Computed values

Within HSE06, La2ZnPtO6 (space group R-3) is found to have a cell volume per atom of 12.5 A^3/atom.

Be2CdZnSe4 (space group P3m1) was studied in PBEsol, where its formation enthalpy equals -0.62 eV/atom.

In2Al2SbAs3 (space group P-4m2) (-1.5% uniaxial strain along [001]) was studied in MACE-MPA-0 (machine-learned potential) (remark: without LO-TO splitting), where its top zone-centre optical mode equals 318 cm^-1.

Within r2SCAN, RbAuH2I4 (space group I222) (lattice fixed to that of RbAgH2I4) is found to have a wavenumber of the lowest-lying optical phonon at the Brillouin zone centre (negative if imaginary) of -51.33 cm^-1, an average high-frequency dielectric constant of 4.090 and an orientationally averaged refractive index in the long-wavelength limit of 2.022.